Simulation summary

| crystal | space group | theory | result |
|---|---|---|---|
| Sn3In3Li2 | I-4m2, #119 | r²SCAN | root-mean-square Fermi speed ⟨v_F²⟩^(1/2) 7.30 10⁵ m/s; ωp (E ∥ a) 3.80 eV; plasma frequency ωp along b 3.80 eV; ωp (E ∥ c) 3.39 eV |
| Bi5In2O12 | C2/m | r²SCAN | root-mean-square Fermi speed ⟨v_F²⟩^(1/2) 1.77 10⁵ m/s; ωp (E ∥ a) 0.91 eV; plasma frequency ωp along b 2.14 eV; ωp (E ∥ c) 0.47 eV |
| NbSe4 | P4/mcc | r²SCAN | root-mean-square Fermi speed ⟨v_F²⟩^(1/2) 5.50 10⁵ m/s; ωp (E ∥ a) 2.26 eV; plasma frequency ωp along b 2.26 eV; ωp (E ∥ c) 3.80 eV |
| SnIn3Au2 | P-4m2, #115 | r²SCAN | root-mean-square Fermi speed ⟨v_F²⟩^(1/2) 10.42 10⁵ m/s; ωp (E ∥ a) 6.31 eV; plasma frequency ωp along b 6.31 eV; ωp (E ∥ c) 6.08 eV |
| ZnV2C | P63/mmc, #194 | r²SCAN | root-mean-square Fermi speed ⟨v_F²⟩^(1/2) 2.31 10⁵ m/s |
| ThB4 | P4/mbm | r²SCAN | root-mean-square Fermi speed ⟨v_F²⟩^(1/2) 6.77 10⁵ m/s; ωp (E ∥ a) 4.09 eV; plasma frequency ωp along b 4.09 eV; ωp (E ∥ c) 6.14 eV |
| hexagonal TiB2 | - | r²SCAN | root-mean-square Fermi speed ⟨v_F²⟩^(1/2) 6.01 10⁵ m/s; ωp (E ∥ a) 3.87 eV; plasma frequency ωp along b 3.87 eV; ωp (E ∥ c) 3.62 eV |
| Ba2BiCdO6 | Fm-3m | r²SCAN | root-mean-square Fermi speed ⟨v_F²⟩^(1/2) 3.78 10⁵ m/s; ωp (E ∥ a) 2.76 eV; plasma frequency ωp along b 2.76 eV; ωp (E ∥ c) 2.76 eV |